Simulation summary

Within PBEsol ΔSCF on r2SCAN+rVV10 geometries, a Cl atom (in C2H6ClSi; bonded to Si, and to Ti of the surface) of reacted SiMe2Cl2 (split into C2H6ClSi (on Si and Ti) and Cl (on Ti)) on bare C54-TiSi2(001) (coverage 0.64 per nm²) (remark: its lab check passed, but had no case like this; the thin slab distorts; the surface is metastable, as it has a lower form; other products may be lower) is found to have an EB(Cl 2p3/2) (EF = 0, calibrated to one experimental line) of 200.01 eV.
Within HSE06 on r2SCAN geometries, a Zn atom (bonded to 4 O; 3.79 Å from the defect) at interstitial H (charge -1; as a hydroxyl; nearest metals Ga at 2.4 Å, Zn at 2.4 Å, Zn at 2.8 Å, Zn at 3.0 Å and Zn at 3.1 Å) in amorphous Ga-Zn-O with Ga:Zn = 1:5 (remark: such values missed their lab check; a learned potential made the glass; metals trap two of the electrons, and in HSE06 such forms are almost never as stable as charge +1; includes a lasting rearrangement of the glass) is found to have a ⁶⁷Zn quadrupolar coupling constant C_Q of 18.8 MHz.
An O atom (bonded to 1 Ga and 2 Zn; 2.97 Å from the defect) at interstitial H (charge -1; as H on metal; nearest metals Zn at 1.7 Å, Ga at 1.9 Å, Zn at 2.1 Å, Ga at 2.4 Å and Zn at 2.9 Å) in non-crystalline In–Ga–Zn oxide with [In]:[Ga]:[Zn] = 1:3:6 was studied in LAK on r2SCAN geometries (remark: such values missed their lab check; a learned potential made the glass; usually not the lowest form at this charge), where its ¹⁷O quadrupolar coupling constant C_Q equals 3.98 MHz.
SrO-terminated tetragonal SrTiO3(001), initially clean, with 7.4 HBr nm⁻² adsorbed (1.21 nm² supercell) was studied in HSE06//r2SCAN+rVV10 (remark: a rebuilt layer, which a real surface needn't reach), where its ΔE_vac vs. the unmodified surface (referenced to the potential deep in the slab) equals 3.94 eV.
Within r2SCAN, an O atom (bonded to 2 In and 2 Zn; to 2 In and 1 Zn without the defect; 3.44 Å from the defect) at an O vacancy with one H 4.2 Å away (charge +1; as H on metal; the missing O was bonded to 3 In and 1 Zn; the metals nearest to the vacant site are In at 2.0 Å, In at 2.3 Å, In at 2.5 Å, Zn at 2.6 Å and Zn at 2.6 Å) in amorphous In-Zn oxide (In:Zn = 1:1) (remark: such values missed their lab check; a learned potential made the glass) is found to have a ¹⁷O quadrupolar coupling constant C_Q of -2.24 MHz and a quadrupole asymmetry parameter η of 0.76.
gaseous TeMe(NHtBu)⁻ (doublet, anion of: (tert-butylamido)(methyl)tellurium) was studied in ωB97X-D3(BJ), where its net Hirshfeld charge on the Te atom equals -0.35 e, its charge on the methyl ligand from Hirshfeld population analysis equals -0.17 e, its Hirshfeld group charge of t-BuNH equals -0.48 e, its spin population (Hirshfeld) of the tellurium atom equals 0.48, its Hirshfeld spin population of the methyl group equals 0.03 and its Hirshfeld spin population on the tert-butylamino group equals 0.49.
Within RPBE//rev-vdW-DF2, the reaction CH3CH(CH3)OH* → CH3CH(CH3)O* + H* on Mo(110) precovered with 2.7 CH2CHCH2 per nm² (1.12 nm² cell) (remark: the barrier may be too high, as the path starts above the reactants' lowest state; the reactant is unbound in this method, so this means little) is found to have an energy barrier for the surface reaction from the adsorbed initial state of 0.69 eV.
An O atom (bonded to 3 Ga; 3.74 Å from the defect) at interstitial H (charge +1; as a hydroxyl; nearest metals Ga at 2.4 Å, In at 2.8 Å, Ga at 2.8 Å, In at 3.0 Å and Ga at 3.1 Å) in amorphous In-Ga-O with In:Ga = 1:2 was studied in HSE06 on r2SCAN geometries (remark: such values missed their lab check; a learned potential made the glass), where its ¹⁷O quadrupolar coupling constant C_Q equals 6.15 MHz.
Within HSE06 (partly with r2SCAN force constants) + T-matrix, B_{O} in ZnO (charge state +3, B relaxed off-center, resembling an interstitial–vacancy pair) (remark: not checked against measurements; the defect's scattering is probably a little low; a charged defect's resonance can depend on the cell's size; from a small supercell, whose images affect the defect strongly; the force constants are rough) is found to have a lowest phonon scattering resonance frequency (sharp or broad) from phase-shift analysis of 1.6 THz.
Interstitial Cl in IrSi in Pnma (under 1 bar of Cl2, if no compound forms) was studied in RPBE on rescaled r2SCAN geometries (remark: not checked against measurements; the small cell strains the interstitial, raising its energy), where its log10 of the chlorine solubility (atoms per host atom) at 100 °C equals -71.8, its log10 of the chlorine solubility (atoms per host atom) at 400 °C equals -41.8 and its log10 of the chlorine solubility (atoms per host atom) at 800 °C equals -27.9.
The etch step (*Ge)GeH2(OH) + HF(g) + H2O(g) → *GeH + GeH2F(OH)(g) + H2O(g) (HF breaking the last Ge-Ge back bond, with H2O as the proton's relay) on hydrogen-terminated germanium (111) with one Ge-H bond per top-layer atom (cell area 1.25 nm²) was studied in r2SCAN+rVV10 (remark: this method missed its lab check on barriers), where its barrier height ΔE‡ above the adsorbed pre-reaction complex equals 1.60 eV, its TS energy relative to isolated reactants equals 0.52 eV, its Ea,rev (from adsorbed products) equals 1.13 eV and its ΔE_overall (maximum of later-state minus earlier-state energy, incl. desorption) equals 1.60 eV.
Within HSE06, beryllium incorporated on the silicon sublattice paired with vanadium incorporated on the silicon sublattice in 4H-SiC (4H polytype, charge -2, spin 1/2, on the hexagonal site of Si and the quasi-cubic site of Si, about Cs symmetry, nucleus: Si with 4 C at 1.87 to 1.91 Å, 3.21 Å from the atom with the most spin, mean of 2 alike) (remark: the isotropic part lacks core polarization) is found to have a ²⁹Si Fermi contact term of -24.9 MHz and an A_dip(²⁹Si) (A∥ = A_iso + 2A_dip) of -1.43 MHz.